Computed values

crystal	symmetry	system	theory	remark	result	experimental value
Hf2ZrNi intermetallic	Pnma, orthorhombic	-	DFT (r2SCAN)	-	calculated band gap 0.00 eV	-
AsS	C2/m, monoclinic	S_As (q = 0) defect, 36-atom cell, As-rich growth conditions	rVV10	-	defect formation energy 1.35 eV	-
potassium lithium tin telluride (K2Li2SnTe4)	-	(110) slab, film thickness ~9 Å, plane indexed on the ordered lattice, S replacing the outermost Te atoms	TM	-	electron affinity χ 3.65 eV	-
chromium tin oxide (CrSnO4)	I-4m2, tetragonal	-	PBEsol+DMFT	-	highest long-lived on-site d-electron moment in the paramagnetic (PM) phase 1.976 μ_B; largest instantaneous d-electron local moment 2.369 μ_B; m*/m_band 3.739	-
YIn7 intermetallic	Fm-3m, cubic	O_i (q = 0) defect, 32-atom host supercell	DFT-PBEsol	-	density of electronic states g(E) within roughly 0.4 eV on either side of the Fermi level 0.476 states/eV per atom	-
kononovite (NaMgSO4F)	-	Mg_Na (q = 0) defect, 32-atom supercell, elemental reference states	SevenNet-0 (machine-learned potential)	-	defect formation energy -0.17 eV	-
PbTe	-	(11-20) film, about 11 Å thick, with Ge for the outermost Pb	DFT (r2SCAN)	-	calculated band gap 0.15 eV	-
hafnium tungsten molybdenum silicide (HfWMo2Si8)	Cmmm, orthorhombic	-	BLYP	-	density of electronic states g(E) within roughly 0.4 eV on either side of the Fermi level 0.220 states/eV per atom	-
silver tin selenide (Ag2SnSe3)	Fdd2, orthorhombic	(010) surface, slab thickness = 12.8 Å	DFT (LDA)	-	electron affinity χ 4.98 eV	-
Zr2Sn2S7Se	Pm, monoclinic	-	r²SCAN+D3(BJ)	doubtful: the gap is so narrow that the bands may be inverted	electron band mass 0.52 m₀	-
TiCuSb	I4/mmm	(001) surface, 13.4 Å film	SG4	-	density of electronic states g(E) within roughly 0.2 eV on either side of the Fermi level 0.716 states/eV per atom	-
CdZn3S2Se2	Cm, monoclinic	Au_Cd defect, 1 out of 4	r²SCAN+rVV10+SOC	doubtful: it includes the strain energy of another functional's geometry	ΔE_sub 2.56 eV	-
gallium aluminum arsenide (GaAl3As4)	P3m1, trigonal	Sn_Ga defect (site 2 of 2), doped with 12.5% tin	hybrid DFT (HSE06)	-	calculated largest energy gap near the Fermi level 1.237 eV; calculated E_gap (HOMO-LUMO) 0.000 eV	undoped Ga0.25Al0.75As (alloy, F-43m): band gap 2.0 eV (300 K, indirect, Schottky barrier photoresponse)
magnesium mercury telluride (Mg3HgTe4)	P-43m, cubic	In_Hg defect, 1 out of 4	DFT-PBEsol	doubtful	total magnetization of the cell 0.481 μ_B; largest local spin magnetic moment μ_spin 0.090 μ_B	-
RaSb2O6	P-31m, trigonal	(10-11) surface, slab thickness = 11.0 Å	rMS-RPBEl	doubtful: it includes the strain energy of another functional's geometry	surface energy 0.64 J m⁻²	-
TaS2	R-3m	Ga substituting for Ta, 1 in 8	DFT (LDA)	doubtful: it includes the strain energy of another functional's geometry	ΔE_sub 2.46 eV	-